Computed values

At the PBEsol on HSE06 geometries level, V_Si-As_Si in 4H-CSi (4H polytype, charge -2, spin 1/2, on the quasi-cubic site of Si and the quasi-cubic site of Si, about C1 symmetry, nucleus: Si with 4 C at 1.83 to 1.91 Å, 1.83 Å from the atom with the most spin) (remark: the isotropic part lacks core polarization) shows an isotropic ²⁹Si hyperfine coupling a of 21.0 MHz and an axial ²⁹Si hyperfine coupling b (A∥ = a + 2b) of 0.31 MHz.
According to r2SCAN on HSE06 geometries, the Zrᵢ defect in c-Si (charge 0, spin 1, about C3v symmetry, nucleus: Si with 4 Si at 2.33 to 2.35 Å, 4.54 Å from the atom with the most spin, mean of 6 alike) (remark: the ground state is unsure; not fully relaxed; the isotropic part lacks core polarization) has an isotropic ²⁹Si hyperfine coupling a of -9.01 MHz and an axial ²⁹Si hyperfine coupling b (A∥ = a + 2b) of -0.09 MHz.